Within PBE, FeNi2 [Fmmm] is found to have a unit-cell edge length a of 3.557 Å, a lattice constant b of 3.559 Å, a c lattice constant of 10.58 Å, a volumetric mass density of 8.587 g/cc and a ⟨dNN⟩ of 2.503 Å. In experiments on FeNi2 (awaruite, Pm-3m), the density is 8.1 g/cm³ (natural mineral, specific gravity, minor Co, S and SiO2).

Within r2SCAN+D3(BJ), ordered Mg0.5Hg0.5S5 [C2/m, no. 12] is found to have a computed Eg (direct) of 0.399 eV.

magnesium indium selenide [I-42d, no. 122] was studied in PBE+D3(BJ) (remark: doubtful), where its relative permittivity εr (electronic contribution, averaged over directions) equals 8.212 and its isotropically averaged refractive index n(λ → ∞) equals 2.866.

Within PBE, bismuth selenobromide [Pnma, no. 62] (in the unit cell of BiSeI) is found to have a computed band gap of 1.5 eV. Experimentally, unstrained BiSeBr (Pnma) has an optical gap of 1.5 eV (light polarised E parallel to c).

Within WC, cubic aluminum fluoride ((001) in-plane biaxial strain of -1%) is found to have a me* of 0.64 mₑ.

Within PBE0@PBE, MgGeO2 [P4mm, no. 99] is found to have a computed band gap of 3.0 eV.

PbGe2C [R3m, no. 160] ((11-20) in-plane biaxial strain of -1.6%) was studied in PET-MAD-S 1.6 (machine-learned potential), where its cell volume per atom equals 20 Å³ per atom.

Within MACE-MPA-0 (machine-learned potential), InGa2Al3P6 [P31m] is found to have a frequency of the lowest Γ-point optical mode (negative values denote imaginary frequencies) of 89.29 cm⁻¹.

CuAlTi2O6 [R3] (-1.2% biaxial strain in the (0001) plane) was studied in HSEsol, where its computed band gap equals 2.2 eV.

Within PBEsol+D3(BJ), HgZn2SeTe2 [P3m1, no. 156] (remark: without LO-TO splitting) is found to have a maximum zone-center phonon frequency (no LO-TO splitting) of 239 cm⁻¹.

Within PBE, Ca3ZnO4 [P-6m2, no. 187] is found to have a computed band gap of 2.1 eV.

Within RPBE, TaNbN [P3m1, no. 156] (-0.5% [0001] uniaxial strain) is found to have a density of electronic states g(E) within roughly 0.2 eV on either side of the Fermi level of 0.371 states/eV per atom and an average vF of 6.466 10⁵ m/s.